1. WMoRu6 in P-6m2, +2% uniaxial strain along [0001]: PET-OMAD-S (machine-learned potential) energy relative to the unstrained structure 8.031 meV atom⁻¹, applied uniaxial stress (σ > 0 for tension) 9.232 GPa